Calculated properties

r²SCAN+rVV10 run on AcBiTe (I4/mmm, No. 139), neutral Te-site vacancy (V_Te), Te-rich regime finished: E_f = 2.97 eV
HSE06 run on BaSrInNbO6 (F-43m, No. 216) finished: theoretical bandgap energy = 5.26 eV
HSEsol run on Mg8Hg3CdSe12 (P1) finished: theoretical E_gap with SO coupling = 2.15 eV, calculated density = 4.83 g/cc, energy relative to competing phases = 25 meV atom⁻¹
r²SCAN+rVV10 run on CaCuIn3 (Pnma, No. 62) finished: degree of elongation of the equilibrium particle shape = 1.03, particle flatness (Wulff model) = 1, percentage of total facet area from the dominant form in the equilibrium morphology = 25 %, average surface energy of the equilibrium crystal shape = 0.896 J/m^2, E_form (5 nm NP) = -0.183 eV/atom, equilibrium morphology sphericity = 0.96
HSE06 run on Ta9VO25 (I-4, No. 82) finished: theoretical bandgap energy = 4.07 eV
r²SCAN run on SrAl2SiO3N2 (P212121) finished: optical permittivity ε_opt = 3.28, lowest optical phonon frequency at Γ = 78 1/cm, highest Γ-point phonon frequency including LO–TO splitting = 1035 1/cm
r²SCAN+rVV10 run on HgC3N2H6Cl2 (Fddd, No. 70) finished: calculated density = 3.64 g/cc, energy relative to competing phases = 260 meV atom⁻¹, cohesive energy (E_coh) = 3.83 eV/atom
HSEsol run on CuHg2GaSe4 (I-42m, No. 121) finished: magnetization M = 0.00 Bohr magnetons per atom